DFT results

We ran DFT-HSE06 on a vacancy of Ge next to a vacancy of O in rutile GeO2 (P42/mnm) (in its lowest form at each charge) (remark: the supercell may bias an open shell's anisotropy; not checked against measurements) and found that its transition level above the valence band top at a hydrostatic volume change of -1.5% (-1/-2) is 1.592 eV, its transition level above the valence band top at a hydrostatic volume change of +1.5% (-1/-2) is 1.540 eV, its transition level above the valence band top at -2% biaxial strain in the (001) plane (-1/-2) is 1.609 eV, its transition level above the valence band top at +2% biaxial strain in the (001) plane (-1/-2) is 1.530 eV, its transition level above the valence band top at -1% strain under uniaxial stress along [100] in the most favourable orientation (-1/-2) is 1.588 eV and its transition level above the valence band top at +1% strain under uniaxial stress along [100] in the most favourable orientation (-1/-2) is 1.575 eV.

We ran DFT-HSE06 on the complex formed by B on the C site and B on the C site in zincblende silicon carbide (lowest-energy configuration for each charge state) (remark: not checked against measurements) and found that its transition level above the valence band top at a hydrostatic volume change of -1.5% (+1/0) is 0.089 eV, its transition level above the valence band top at a hydrostatic volume change of +1.5% (+1/0) is 0.090 eV and its transition level above the valence band top at +1% strain under uniaxial stress along [110] in the most favourable orientation (+1/0) is 0.078 eV.

When the complex formed by F on the O site and N on the O site in magnesium oxide (lowest-energy configuration for each charge state) is calculated with DFT-HSE06 (remark: the pair may not be bound; the supercell may bias an open shell's anisotropy; not checked against measurements), the transition level above the valence band top at a hydrostatic volume change of -1.5% (+2/+1) is 0.572 eV, the transition level above the valence band top at a hydrostatic volume change of +1.5% (+2/+1) is 0.655 eV, the transition level above the valence band top at -2% biaxial strain in the (001) plane in the most favourable orientation (+2/+1) is 0.497 eV, the transition level above the valence band top at +2% biaxial strain in the (001) plane in the most favourable orientation (+2/+1) is 0.670 eV, the transition level above the valence band top at -1% strain under uniaxial stress along [110] in the most favourable orientation (+2/+1) is 0.572 eV and the transition level above the valence band top at +1% strain under uniaxial stress along [110] in the most favourable orientation (+2/+1) is 0.576 eV.

We ran DFT-HSE06 on the complex formed by F on the O site and a H interstitial in corundum (aluminum oxide) (lowest-energy configuration for each charge state) (remark: not checked against measurements) and found that its transition level above the valence band top at a hydrostatic volume change of -1.5% (0/-2) is 7.859 eV, its transition level above the valence band top at a hydrostatic volume change of +1.5% (0/-2) is 7.638 eV, its transition level above the valence band top at -1% strain under uniaxial stress along [100] in the most favourable orientation (0/-2) is 7.751 eV and its transition level above the valence band top at +1% strain under uniaxial stress along [100] in the most favourable orientation (0/-2) is 7.633 eV.

We ran DFT-HSE06 on Ga on the Si site in β-silicon nitride (lowest-energy configuration for each charge state) (remark: the supercell may bias an open shell's anisotropy; not checked against measurements) and found that its transition level above the valence band top at a hydrostatic volume change of -1.5% (0/-1) is 0.637 eV, its transition level above the valence band top at a hydrostatic volume change of +1.5% (0/-1) is 0.646 eV, its transition level above the valence band top at -2% biaxial strain in the (001) plane (0/-1) is 0.517 eV, its transition level above the valence band top at +2% biaxial strain in the (001) plane (0/-1) is 0.788 eV, its transition level above the valence band top at -1% strain under uniaxial stress along [100] in the most favourable orientation (0/-1) is 0.630 eV and its transition level above the valence band top at +1% strain under uniaxial stress along [100] in the most favourable orientation (0/-1) is 0.664 eV.

When the complex formed by B on the Al site and the Al vacancy in aluminum nitride (lowest-energy configuration for each charge state) is calculated with DFT-HSE06 (remark: not checked against measurements), the transition level above the valence band top at a hydrostatic volume change of -1.5% (-1/-2) is 2.437 eV, the transition level above the valence band top at a hydrostatic volume change of +1.5% (-1/-2) is 2.368 eV, the transition level above the valence band top at -2% biaxial strain in the (001) plane (-1/-2) is 2.612 eV, the transition level above the valence band top at +2% biaxial strain in the (001) plane (-1/-2) is 2.141 eV, the transition level above the valence band top at -1% strain under uniaxial stress along [100] in the most favourable orientation (-1/-2) is 2.451 eV and the transition level above the valence band top at +1% strain under uniaxial stress along [100] in the most favourable orientation (-1/-2) is 2.354 eV.

We ran DFT-HSE06 on Zn on Ga's site next to interstitial H in InGaZnO4 (P2/m) (with its cations ordered, in its lowest form at each charge) (remark: the supercell may bias an open shell's anisotropy; not checked against measurements) and found that its transition level above the valence band top at a hydrostatic volume change of -1.5% (+1/0) is 0.112 eV, its transition level above the valence band top at a hydrostatic volume change of +1.5% (+1/0) is 0.206 eV, its transition level above the valence band top at -2% biaxial strain in the (001) plane (+1/0) is 0.203 eV, its transition level above the valence band top at +2% biaxial strain in the (001) plane (+1/0) is 0.093 eV, its transition level above the valence band top at -1% strain under uniaxial stress along [100] (+1/0) is 0.169 eV and its transition level above the valence band top at +1% strain under uniaxial stress along [100] (+1/0) is 0.148 eV.

We ran DFT-HSE06 on Mn on Hf's site in monoclinic HfO2 (P21/c) (in its lowest form at each charge) (remark: the supercell may bias an open shell's anisotropy; not checked against measurements) and found that its transition level above the valence band top at a hydrostatic volume change of -1.5% (0/-1) is 2.019 eV, its transition level above the valence band top at a hydrostatic volume change of +1.5% (0/-1) is 1.814 eV, its transition level above the valence band top at +2% biaxial strain in the (001) plane (0/-1) is 1.599 eV, its transition level above the valence band top at -1% strain under uniaxial stress along [100] (0/-1) is 1.978 eV and its transition level above the valence band top at +1% strain under uniaxial stress along [100] (0/-1) is 1.842 eV.

We ran DFT-HSE06 on the complex formed by Cl on the O site and the O self-interstitial in baddeleyite (zirconium dioxide) (lowest-energy configuration for each charge state) (remark: not checked against measurements) and found that its transition level above the valence band top at a hydrostatic volume change of -1.5% (+1/-1) is 2.162 eV, its transition level above the valence band top at a hydrostatic volume change of +1.5% (+1/-1) is 2.149 eV, its transition level above the valence band top at -2% biaxial strain in the (001) plane (+1/-1) is 2.075 eV, its transition level above the valence band top at +2% biaxial strain in the (001) plane (+1/-1) is 2.249 eV, its transition level above the valence band top at -1% strain under uniaxial stress along [100] (+1/-1) is 2.157 eV and its transition level above the valence band top at +1% strain under uniaxial stress along [100] (+1/-1) is 2.130 eV.

When the complex formed by an As substitutional and the vacancy in diamond (carbon) (lowest-energy configuration for each charge state) is calculated with DFT-HSE06, the transition level above the valence band top at a hydrostatic volume change of -1.5% (0/-1) is 1.336 eV, the transition level above the valence band top at a hydrostatic volume change of +1.5% (0/-1) is 1.342 eV, the transition level above the valence band top at -2% biaxial strain in the (001) plane in the most favourable orientation (0/-1) is 1.289 eV, the transition level above the valence band top at +2% biaxial strain in the (001) plane in the most favourable orientation (0/-1) is 1.173 eV, the transition level above the valence band top at -1% strain under uniaxial stress along [110] in the most favourable orientation (0/-1) is 1.277 eV and the transition level above the valence band top at +1% strain under uniaxial stress along [110] in the most favourable orientation (0/-1) is 1.294 eV.